Simulation summary

| formula | method | hopping barrier [eV] |
|---|---|---|
| S hopping along Si²⁺-O-Si³⁺ at a Si(111)/SiO2 interface, model A (across 12: Si-O-Si 135°) | HSE06 (VASP, on relaxed structures) | 0.99 |
| silicon moving by the Si(0)-Si(2+)-O route at the boundary of SiO2 with (110)-oriented silicon (entry 5 of model D, Si-Si length 2.35 Å, Si-O-Si angle 123 deg) at a strain of -0.1% | HSE06 (CP2K, on relaxed structures) | 0.37 |
| As jump across site 4 (∠Si–O–Si = 129°) along Si³⁺–O–Si⁴⁺ in model A of the Si(110)–SiO2 interface | r2SCAN (CP2K, on a learned potential's structure, spin orbit: False) | 0.52 |